4H-SnS2, 2D sheet, number of layers: 4; PBE0@PBE; calculated direct band gap: 3.023 eV [experiment: bulk SnS2 (CdI2 type, P-3m1): smallest direct gap 2.88 eV (single crystal, forbidden direct transitions, optical absorption)]
Te-I; PBE+D3(BJ); c: 5.968 Å; mass per unit volume: 6.571 g/cc; mean nearest-neighbour (NN) spacing: 2.907 Å; mean Te–neighbor distance (2 nearest neighbors): 2.907 Å [experiment: a = 4.457, c = 5.926 Å (hexagonal A8), density 6.235 g/cm³ (A8, 293 K)]
4H-Ge(0001) surface in P63/mmc, hexagonal, H-terminated 13.3 Å slab; HSEsol; electron affinity (EA): 4.1 eV
wurtzite-derived ZnSiN2(100) surface, d_slab = 10.5 Å; DFT (PBEsol); ionization potential: 5.6 eV